Simulation summary

[DFT-PBEsol] ZnHg2Mg2Se5 (R3m): energy of formation = -0.67 eV/atom
[DFT-PBEsol] Ga2SrBaCl10 (Imm2): energy of formation = -1.62 eV/atom
[hybrid DFT (HSE06)] GaScHf6N (P3m1): energy of formation = -0.45 eV/atom
[MACE-MPA-0 (machine-learned potential)] SnHg2STe2 (C2/m): energy of formation = -0.15 eV/atom
[DFT (LDA)] NiTe2 (Cmcm) (remark: doubtful: it includes the strain energy of another functional's geometry): energy of formation = -0.15 eV/atom; vs experiment: NiTe2 (P-3m1): formation enthalpy -21 kcal/mol (298 K)
[BEEF-vdW] CuRbC2 (P4_2/mmc): energy of formation = 0.12 eV/atom
[DFT (LDA)] SnNiMn (P6_3/mmc): energy of formation = -0.02 eV/atom
[DFT-PBEsol] Ni4Fe3V2 (C2/m) (remark: doubtful): energy of formation = -0.14 eV/atom
[DFT-PBEsol] Au3BiS4 (C2/m): energy of formation = -0.08 eV/atom
[BEEF-vdW] Au5Fe3 (P2/m) (remark: not the ground state; doubtful: it includes the strain energy of another functional's geometry): energy of formation = 0.29 eV/atom
[SevenNet-0 (machine-learned potential)] FeS (P6_3/mmc): energy of formation = -0.28 eV/atom; vs experiment: FeS (α, P-62c): formation enthalpy -95.06 kJ/mol (298.15 K)
[PET-OMat-S (machine-learned potential)] SnGe5Pb2 (Pmm2): energy of formation = 0.16 eV/atom
[rev-vdW-DF2] BiAsSe2Te (R-3m): energy of formation = -0.15 eV/atom
[GAM] Fe8Co (I4/mmm): energy of formation = -0.04 eV/atom
[WC] Pt6TiGe6 (P6/mmm) (remark: doubtful: it includes the strain energy of another functional's geometry): energy of formation = -0.24 eV/atom
[PET-OMat-S (machine-learned potential)] Co3Ti5 (P4/mmm): energy of formation = -0.33 eV/atom
[PET-OMAD-S (machine-learned potential)] ScGeSbS4 (R3m) (remark: doubtful: it includes the strain energy of another functional's geometry): energy of formation = -0.82 eV/atom
[r²SCAN+rVV10] Ir3Pt5Co2Si5 (R3m) (remark: doubtful: it includes the strain energy of another functional's geometry): energy of formation = -0.03 eV/atom
[DFT-PBEsol] BaVSe2H (P4/mmm) (remark: not the ground state): energy of formation = -0.91 eV/atom
[MS1] SnIn3Mg4 (P4/mmm): energy of formation = -0.17 eV/atom
[DFT-PBEsol] CuNiCo4 (P-6): energy of formation = 0.07 eV/atom
[AM05] Sn4CuNi2 (R-3m): energy of formation = -0.10 eV/atom
[DFT-PBEsol] Sc2Ca3O6 (I4/mmm): energy of formation = -3.18 eV/atom
[DFT-PBEsol] Mo5Ru2 (C2/m): energy of formation = 0.21 eV/atom
[PET-OMat-S (machine-learned potential)] PbMoTiC (P6_3mc): energy of formation = -0.27 eV/atom
[DFT-PBEsol] NaTi2PbO6 (C2/c): energy of formation = -2.36 eV/atom
[r²SCAN+rVV10] Mg3Cu2In2 (R-3m): energy of formation = -0.08 eV/atom
[DFT-PBEsol] HfTaSi2C4 (P3m1): energy of formation = -0.03 eV/atom
[DFT (LDA)] Sc5GaN6 (P4/mmm) (remark: doubtful: it includes the strain energy of another functional's geometry): energy of formation = -2.20 eV/atom
[DFT-PBEsol] Ti2FeTe4 (C2/m): energy of formation = -0.55 eV/atom
[SevenNet-0 (machine-learned potential)] Al2Ru5Ti3 (P4/mmm): energy of formation = -0.82 eV/atom
[rev-vdW-DF2] K2TlScCl6 (P4/mmm): energy of formation = -1.83 eV/atom